Calculated properties

PBEsol predicts that Y6BiO12 (R-3) (-4.5% biaxial strain in the (11-20) plane) has a lowest zone-center optical phonon frequency (negative if imaginary) of 110.7 cm-1.

HSE06 predicts that orthorhombic In3AlAs2Sb2 (Cmm2) has a lowest zone-center optical phonon frequency (negative if imaginary) of 47.63 cm-1.

PET-OMat-S (machine-learned potential) predicts that tetragonal V-Ir-Zn compound VIr2Zn (P4/mmm) (-1% equibiaxial strain in (001)) has a lowest zone-center optical phonon frequency (negative if imaginary) of 78.65 cm-1.

PET-MAD-S 1.6 (machine-learned potential) gives rhombohedral CdGaSbS (R3m) a lowest zone-center optical phonon frequency (negative if imaginary) of 46.25 cm-1.